HSE06 on r²SCAN geometries run on InGaZnO₄ in the amorphous phase, O vacancy (charge +1; the missing O was bonded to 2 Ga and 1 Zn; nearest metals Ga at 1.1 Å, Zn at 2.1 Å, Ga at 2.8 Å, Ga at 3.0 Å and Ga at 3.2 Å) (remark: not checked against measurements; a learned potential made the glass; this form is never the stable one in HSE06) finished: standard deviation of the whole ESR pattern from In, Ga and H hyperfine splittings = 186.1 mT, standard deviation of the whole ESR pattern from In, Ga and H hyperfine splittings (without the nucleus that adds most) = 3.1 mT, participation ratio of the spin (as a share of a cell of about 170 atoms) = 0.020
LAK on r²SCAN geometries run on amorphous indium gallium zinc oxide with an atomic ratio of In:Ga:Zn = 1:2:1, O vacancy (charge +1; the missing O was bonded to 3 Ga; nearest metals Ga at 1.8 Å, Ga at 1.9 Å, Ga at 2.1 Å, Zn at 2.7 Å and Ga at 3.6 Å) (remark: not checked against measurements; a learned potential made the glass; this form is never the stable one in HSE06) finished: standard deviation of the whole ESR pattern from In, Ga and H hyperfine splittings = 113.3 mT, standard deviation of the whole ESR pattern from In, Ga and H hyperfine splittings (without the nucleus that adds most) = 6.2 mT, participation ratio of the spin (as a share of a cell of about 170 atoms) = 0.030
LAK on r²SCAN geometries run on a-InGaO (In:Ga = 1:5), O vacancy (charge +1; the missing O was bonded to 1 In and 2 Ga; nearest metals Ga at 1.9 Å, In at 2.2 Å, Ga at 2.4 Å, Ga at 3.4 Å and Ga at 3.7 Å) (remark: not checked against measurements; a learned potential made the glass; this form is never the stable one in HSE06) finished: standard deviation of the whole ESR pattern from In, Ga and H hyperfine splittings = 107.1 mT, standard deviation of the whole ESR pattern from In, Ga and H hyperfine splittings (without the nucleus that adds most) = 70.6 mT, participation ratio of the spin (as a share of a cell of about 180 atoms) = 0.037
r²SCAN run on amorphous Ga-Zn oxide (Ga:Zn = 5:1), O vacancy (charge +1; the missing O was bonded to 1 Ga and 2 Zn; nearest metals Ga at 1.9 Å, Zn at 2.3 Å, Zn at 2.5 Å, Ga at 3.3 Å and Ga at 3.5 Å) (remark: not checked against measurements; a learned potential made the glass; this form is never the stable one in HSE06) finished: standard deviation of the whole ESR pattern from In, Ga and H hyperfine splittings = 97.6 mT, standard deviation of the whole ESR pattern from In, Ga and H hyperfine splittings (without the nucleus that adds most) = 4.2 mT, participation ratio of the spin (as a share of a cell of about 170 atoms) = 0.026